DFT results

At the DFT-r2SCAN level, RhPd5Pt4 (C2/m) shows an elastic constant (C46) of -19.9 GPa.
At the DFT-r2SCAN level, Tl3OsF8 (No. 186) shows a mean electron mass of 13.00 m_e.
At the DFT-r2SCAN level, Sr3Au2Ge2 (No. 12) shows a nearest neighbours (Ge–Ge) of 2.55 Å, a nearest neighbours (Au–Ge) of 2.64 Å and a nearest neighbours (Sr–Au) of 3.17 Å.
At the DFT-r2SCAN level, YZnGa3 (No. 5) shows a nearest neighbours (Ga–Ga) of 2.42 Å, a nearest neighbours (Zn–Ga) of 2.51 Å and a nearest neighbours (Y–Ga) of 3.09 Å.
At the DFT-r2SCAN level, Hf6CoZn2 (No. 189) shows a nearest neighbours (Hf–Co) of 2.53 Å and a nearest neighbours (Hf–Zn) of 2.88 Å.
According to DFT-r2SCAN, Y10RuAl3 (No. 194) (remark: metallic, and in good metals electrons carry most of the heat) has a bulk over shear modulus of 2.11, a longitudinal sound speed of 4.37 km/s, a transverse sound speed of 2.36 km/s, a mean sound speed of 2.63 km/s, a Debye temperature of 260 K and a minimum lattice thermal conductivity of 0.56 W/(m K).
According to DFT-r2SCAN, HfRuSn (No. 62) has an interband ε2 (3 eV) of 16 and an interband ε2 (5 eV) of 10.
According to DFT-r2SCAN, Zr3Co2Al5 (No. 127) has a field gradient Vzz (Co) of 0.99 ×10²¹ V/m², a field gradient's asymmetry (Co) of 0.84, a quadrupole coupling size (Co) of 10.1 MHz and a highest NQR line (Co) of 2.00 MHz.